Calculated properties

crystal, space group, method, ρ [g cm⁻³], formation energy with respect to competing phases [meV/atom], cohesive energy [eV/atom]
monoclinic Sr3GeS4, Cm, r2SCAN+rVV10, 3.66, 56, 4.69